A Ga atom (bonded to 4 O; 3.62 Å from the defect) at an O vacancy (charge +2; the missing O was bonded to 3 In; nearest metals In at 2.3 Å, In at 2.5 Å, In at 2.7 Å, In at 3.2 Å and Ga at 3.5 Å) in amorphous InGaZnO4 generated with a cooling rate of 270 K/ps was studied in HSE06 on r2SCAN geometries (remark: such values missed their lab check; a learned potential made the glass), where its quadrupole coupling C_Q of ⁷¹Ga equals 13.5 MHz.